Q: What does PBEsol give for Te1 Zr3 (P4/mmm)?
A: The calculated E_gap is 0.00 eV.

Q: What does MACE-MPA-0 (machine-learned potential) give for a neutral vacant oxygen site in Ba1 Li3 Nb4 O12 (Im-3) (40-atom cell, from the pure elements)?
A: The E_f is 5.86 eV.

Q: What does HSE06 give for a neutral aluminum-on-rhodium antisite in Al3 Cu2 Rh1 (P-3m1) (36-atom cell)?
A: The DOS near E_F (about ±0.4 eV) is 0.207 states/eV per atom.

Task: estimate the PBEsol result for the (100) facet of Ni1 Ru1 W2 (I4/mmm) (3.8 Å film).
Answer: DOS near E_F (about ±0.2 eV) 0.980 states/eV per atom

Task: estimate the r2SCAN+D3(BJ)-ATM result for the (010) facet of Ca3 In3 Mg2 (Immm) (12.3 Å film).
Answer: electron work function 3.31 eV

Task: estimate the HSE06 result for the (010) facet of In1 Li1 Mg1 O3 (Imm2) (4.3 Å film).
Answer: electron affinity 2.70 eV

Task: estimate the PBEsol result for the (11-20) facet of potassium hexafluorophosphate (R-3) (3.7 Å film).
Answer: γ_surf 0.08 J m-2

Q: What does HLE16 give for chlorine-site sulfur (site 2 of 3) in Cl3 Rb1 (P-1) (1 in 18)?
A: The net spin magnetization integrated over the cell is 1.002 Bohr magnetons and the largest local magnetic moment (spin contribution) is 0.517 Bohr magnetons.

Task: estimate the r2SCAN result for the (110) facet of Hf3 N1 Zr6 (Cmc21) (8.3 Å film).
Answer: electron work function 3.58 eV

Task: estimate the HSE06 result for a neutral vacant niobium site in Al2 Nb1 Ru3 (P4/mmm) (24-atom cell) (remark: doubtful).
Answer: DOS near E_F (about ±0.4 eV) 0.500 states/eV per atom

Q: What does PET-OMAD-S (machine-learned potential) give for HfZr3Se4H8 (R3m)?
A: The θ_D^el is 529.9 K.

Q: What does vdW-DF3-opt1 give for Ge substituting for Ga in Sr3TaGa2O9 (P-3m1) (1 in 4)?
A: The DOS near E_F (about ±0.4 eV) is 0.334 states/eV per atom.